Calculated properties

Q: What does r2SCAN give for FeIr3 (space group Pm-3m, cubic) (remark: not the ground state; doubtful)?
A: The mass density is 19.81 g/cm3, the mean distance to the closest neighbouring atom is 2.656 Å, the length of lattice vector a is 3.757 Å and the average Fe-site bond length (12 nearest neighbors) is 2.656 Å.
As measured, it has a density of 19.3 g/cm³ (chengdeite, X-ray density) and a = 3.792 Å (chengdeite).

Task: estimate the PBEsol result for Au6AgAl2 (space group Fmmm, orthorhombic).
Answer: mass density 15.04 g/cm3, mean distance to the closest neighbouring atom 2.678 Å, length of lattice vector a 4.455 Å, cell parameter along the b axis 9.965 Å, cell parameter along the c axis 13.37 Å and first-shell ⟨d⟩ at the Au site 2.937 Å

Q: What does PBEsol give for BaSrLuFeO6 (space group F-43m, cubic)?
A: The mass density is 7.141 g/cm3, the mean distance to the closest neighbouring atom is 2.081 Å, the length of lattice vector a is 8.006 Å and the average Lu-site bond length (6 nearest neighbors) is 2.147 Å.

Task: estimate the r2SCAN result for LuZrN2 (space group P4/mmm, tetragonal).
Answer: mass density 9.700 g/cm3, mean distance to the closest neighbouring atom 2.325 Å, length of lattice vector a 3.291 Å, cell parameter along the c axis 4.650 Å and average Lu-site bond length (6 nearest neighbors) 2.326 Å

Task: estimate the HSE06 result for RbCaSbBr6 (space group P312, trigonal).
Answer: mass density 3.318 g/cm3, mean distance to the closest neighbouring atom 2.900 Å, length of lattice vector a 7.427 Å, cell parameter along the c axis 7.614 Å and average Br-site bond length (2 nearest neighbors) 2.860 Å

Task: estimate the r2SCAN result for Cd3Be2Se4Te (space group Imm2, orthorhombic).
Answer: mass density 5.414 g/cm3, mean distance to the closest neighbouring atom 2.412 Å, length of lattice vector a 4.069 Å, cell parameter along the b axis 21.25 Å, cell parameter along the c axis 5.668 Å and average Be-site bond length (4 nearest neighbors) 2.314 Å

Task: estimate the r2SCAN+rVV10 result for Ag2HfBr5I (space group I4mm, tetragonal).
Answer: mass density 4.838 g/cm3, mean distance to the closest neighbouring atom 2.668 Å, length of lattice vector a 7.473 Å, cell parameter along the c axis 11.32 Å and average Ag-site bond length (14 nearest neighbors) 4.038 Å

Q: What does r2SCAN give for Cu2MnAlO4 (space group P-3m1)?
A: The mass density is 5.347 g/cm3, the mean distance to the closest neighbouring atom is 1.876 Å, the length of lattice vector a is 2.930 Å, the cell parameter along the c axis is 11.40 Å and the average Mn-site bond length (6 nearest neighbors) is 1.995 Å.

Q: What does PBEsol give for W3MoCu2Ru10 (space group P4/mmm)?
A: The mass density is 13.53 g/cm3, the mean distance to the closest neighbouring atom is 2.655 Å, the length of lattice vector a is 5.446 Å, the cell parameter along the c axis is 7.388 Å and the average Ru-site bond length (12 nearest neighbors) is 2.690 Å.

Task: estimate the PBEsol result for C3H9Br2ITe (space group C2/c, monoclinic).
Answer: mass density 2.827 g/cm3, mean distance to the closest neighbouring atom 1.465 Å, length of lattice vector a 15.84 Å, cell parameter along the b axis 10.68 Å, cell parameter along the c axis 14.77 Å and β angle of the conventional unit cell 120.2 °

Task: estimate the r2SCAN result for Rb4OsO4 (space group C2/m).
Answer: mass density 5.104 g/cm3, mean distance to the closest neighbouring atom 2.312 Å, length of lattice vector a 9.744 Å, cell parameter along the b axis 6.499 Å, cell parameter along the c axis 6.401 Å and β angle of the conventional unit cell 106.9 °

Task: estimate the PBEsol result for MnCo2PdNi4 (space group P-4m2, tetragonal).
Answer: mass density 9.542 g/cm3, mean distance to the closest neighbouring atom 2.486 Å, length of lattice vector a 3.546 Å, cell parameter along the c axis 7.114 Å and average Mn-site bond length (12 nearest neighbors) 2.491 Å